CuSbTe2 (R-3m): theory against experiment

Lattice constant c: calculated: r2SCAN meta-GGA 24.4 Å | expt.: 29.9 Å (Bi2Te3-like hexagonal, 298 K)
Lattice constant a: calculated: r2SCAN meta-GGA 4.497 Å | expt.: 4.22 Å (Bi2Te3-like hexagonal, 298 K)